Computed values

## Cd3ZnS4 [P3m1], +2.4% biaxial strain in the (0001) plane, other dimensions held
LDA results
avg. NN distance r_NN: 2.448 angstrom
shortest bond length from S to its first coordination sphere: 2.314 angstrom
d_max from S to its first coordination shell: 2.521 angstrom

## InGaSe2, sheet, +2.25% biaxial strain in its plane
r2SCAN results
avg. NN distance r_NN: 2.584 angstrom
thickness d from the bottommost to the topmost atom: 4.987 angstrom
shortest bond length from Ga to its first coordination sphere: 2.537 angstrom
d_max from Ga to its first coordination shell: 2.625 angstrom